DFT results

Task: estimate the DFT-PBEsol result for Mn substituting for Al at the Σ3 (112)[1-10] symmetric tilt grain boundary in L12 Al3Sc (0.61 solute atoms per nm²) (remark: not checked against measurements; the functionals disagree on the sign).
Answer: ΔE_seg, most stable site, referenced to the like site in bulk Al3Sc (negative for binding) 0.07 eV